DFT results

The reaction SiHCl3(g) + H* → SiHCl2* + HCl(g) (exchange with a surface group; the two bonds swap partners) at a surface Si atom at a step's edge on H-terminated Si(001)-(2×1) with nonrebonded SB steps (lateral cell area of 4.73 nm²) was studied in rev-vdW-DF2//r2SCAN+rVV10 (remark: not checked against measurements), where its adsorption energy before reaction (negative if bound) equals -0.31 eV, its reaction energy with both reactants and products at infinite separation equals 0.78 eV, its E_rxn with the gaseous product still adsorbed, relative to the separated reactants equals 0.58 eV and its energy required to desorb the gaseous product equals 0.20 eV. Within HSE06-D3(BJ)//r2SCAN+rVV10 with a ωB97M-V cluster correction, the etch step (*O)2SiF2 + HCl(g) → (*O)SiClF2 + *OH (HCl breaking the Si-O back bond; once the site has reacted with 1 HF) on amorphous SiO2 with a free OH density of 1.4 nm⁻² (at the silicon atom that originally has 1.58 and 1.58 Å Si-F bonds and 1.59 and 1.60 Å Si-O bonds, losing the 1.60 Å bond, 1.45 nm² per cell) (remark: not checked against measurements; one patch of a glass that a learned potential made; one site of one small amorphous model; the surface is metastable, as it has a lower form) is found to have a reactant adsorption energy (negative if bound) of -0.34 eV and a reaction energy from separated reactants to product of 0.19 eV. Within r2SCAN+rVV10, the reaction SiH2Cl2(g) → SiH2Cl* + Cl* (dissociative adsorption) at the two atoms of one dimer (bare Ge and bare Ge) on 2×1-reconstructed Si(001), otherwise H-terminated (lateral cell area of 2.36 nm²) (remark: not checked against measurements) is found to have an adsorption energy before reaction (negative if bound) of -0.41 eV and a reaction energy relative to the separated reactants of -1.68 eV.